the cesium barium antimonide Cs2BaSb (space group F-43m) was studied in r²SCAN, where its shear modulus G equals 4 GPa and its tensile modulus equals 12 GPa.

the zirconium tin oxide ZrSn3O8 (space group Pmmm) (temperature: 300) was studied in r²SCAN, where its κL along c at room temperature (r2SCAN-BTE) equals 42.06 W/m·K.

the magnesium hafnium zirconium nitride Mg5Hf7Zr2N14 (space group C2/m) was studied in r²SCAN, where its formation enthalpy equals -1.73 eV/atom.

Within Boltzmann equation in the hybrid HSE06, Cs4KSiBiAs2 (space group P21/m) (temperature: 300) is found to have a direction-averaged lattice thermal conductivity κ_lat at room temperature from the HSE06 phonon BTE of 0.20 W/m·K, a LTC in the most thermally resistive direction at room temperature from the phonon Boltzmann equation at the HSE06 level of 0.14 W/m·K, a lattice thermal conductivity anisotropy ratio κ_max/κ_min at room temperature (BTE, HSE06) of 1.86, a mean frequency-normalised phonon linewidth at room temperature from HSE06 Boltzmann transport of 6.70 % and a ratio of coherences' conductivity κC to total lattice thermal conductivity at room temperature (Boltzmann equation, HSE06) of 42.76 %.

Within r²SCAN, the (010) surface plane of Pt-Cu-In compound Pt3Cu2In3 (space group Cmcm) is found to have an electron work function of 4.30 eV.

Within HSE06, ZrTiRu2Ir2Al2 (space group P-4m2) is found to have an average volume per atom of 14.5 Å³ per atom.

Within r²SCAN, Rh2Te (space group I4/mmm) is found to have a formation enthalpy of -0.13 eV/atom.

Within r²SCAN, BaMgPt2O6 (space group P-31m) is found to have a density ρ of 7.17 g cm⁻³, an E_compound − E_competing phases of 16 meV per atom and a cohesive energy Ec of 4.87 eV/atom.

ScAlO3 (space group P63cm) was studied in r²SCAN, where its density ρ equals 3.89 g cm⁻³ and its cohesive energy Ec equals 6.80 eV/atom. When ScAlO3 (perovskite, Pnma) is measured, the density is 4.28 g/cm³.

Within r²SCAN, of the electrons alone, at long wavelengths, the barium zinc tin sulfide BaZnSnS4 (space group Ama2) is found to have an optical birefringence of 0.192 and an index of refraction of 2.213.

Sb4O5F2 (space group P21/c) (gap: HSE06, wavelength: 193, period: 100, width: 30, height: 150) was studied in r²SCAN+D4 with the gap of HSE06, with independent particles, where its film refractive index at 193 nm equals 2.09 and its imaginary part of the film's refractive index at 193 nm equals 1.03.

Al5C3N (space group P63/mmc) was studied in phonons at Γ and the response to a field (r²SCAN), where its static relative permittivity supplied to AMSET equals 17.4 and its effective polar phonon frequency in energy units equals 83 meV.

Within r²SCAN, CsNiPb4 (space group I4/mcm) is found to have a square root of the Fermi-surface average of v_F² of 3.45 10⁵ m/s and an intermediate plasma frequency ωp normalized to the smallest ωp of 2.6.

HgBe4Te5 (space group I-4) was studied in HSEsol, where its static εr equals 9.6.

the K-Ba-Bi compound KBaBi (space group P63/mmc) was studied in QSGW with the vertex, where its vertex-corrected QSGW band gap equals 0.60 eV and its lowest direct QP bandgap (QSGW incl. vertex correction) equals 0.60 eV.

Within r²SCAN+U, the thallium vanadium oxide Tl2V3O7 (space group P31c) is found to have an incompressibility of 55 GPa.

LaYO2(O2) (space group Cm) was studied in Boltzmann equation in r²SCAN, where its fraction of the phonon thermal conductivity carried by interband tunneling at room temperature (r2SCAN BTE) equals 2.12 %, its κL,max/κL,min at room temperature (r2SCAN, BTE) equals 1.36, its lowest directional κL at room temperature (r2SCAN, phonon BTE) equals 6.91 W/m·K, its average phonon linewidth-to-frequency ratio at room temperature from the Boltzmann transport equation with r2SCAN equals 1.91 %, its κl,avg (300 K, phonon BTE, r2SCAN) equals 8.50 W/m·K and its average lattice thermal conductivity at room temperature for a grain size of 20 nm (r2SCAN) equals 3.5 W/m·K.

Po2Te3 (space group P3121) was studied in PBEsol, where its magnetization M equals 0.00 Bohr magnetons per atom.

α′-NaV2O5 was studied in r²SCAN+U, where its maximum on-site magnetic moment equals 0.39 Bohr magnetons, its net magnetization equals 0.00 T and its E(lowest non-FM order) − E(FM) equals -8 meV per magnetic atom.

ZnCN2 (zinc cyanamide) (space group I-42d) was studied in r²SCAN+rVV10, where its shear modulus G equals 23 GPa and its tensile modulus equals 64 GPa.

Within r²SCAN+rVV10, the cobalt molybdenum telluride CoMoTe4 (space group P63/mmc) is found to have a formation enthalpy of -0.21 eV/atom.

LaGdCuTiO6 (space group P-1) was studied in r²SCAN+U, where its formation enthalpy equals -3.10 eV/atom.

Sm3Pd8Sb4 (space group Fm-3m) was studied in r²SCAN, where its density ρ equals 10.12 g cm⁻³, its E_compound − E_competing phases equals 21 meV per atom and its total density of states (TDOS) at EF equals 0.62 per eV per atom.

a Be3TeS2(110) slab (space group Cmc21) was studied in r²SCAN+rVV10, where its valence band maximum below the vacuum level equals 6.34 eV.

The (001) surface plane of magnesium cadmium antimonide MgCdSb2 (space group P212121) was studied in r²SCAN, where its valence band maximum below the vacuum level equals 4.68 eV.

TlBr3 (space group Cccm) was studied in r²SCAN, where its magnetization M equals 0.00 Bohr magnetons per atom.

Within r²SCAN, the (001) surface of LaY3Rh3PtSbTe3 (space group Amm2) (remark: may be polar) is found to have a surface energy σ of 0.93 J m⁻².

the tantalum vanadium oxide Ta2V4O9 (space group R-3c) was studied in r²SCAN+U with independent particles and r²SCAN+U's gap, where absorption reaches 1 per μm, where its photon energy at α = 1 × 10⁴ cm⁻¹ equals 1.48 eV.

Within r²SCAN+rVV10, the thallium holmium sulfide TlHoS2 (space group R-3m) is found to have an average volume per atom of 25.4 Å³ per atom.

Within r²SCAN, Cu3AsSe3S (space group Cm) is found to have an average volume per atom of 20.5 Å³ per atom.

AsS2 (space group P21) was studied in r²SCAN+rVV10, where its density ρ equals 3.39 g cm⁻³, its E_compound − E_competing phases equals 18 meV per atom and its cohesive energy Ec equals 3.20 eV/atom.

the vanadium tungsten carbide V2WC3 (space group P63/mmc) was studied in r²SCAN, where its formation enthalpy equals -0.42 eV/atom.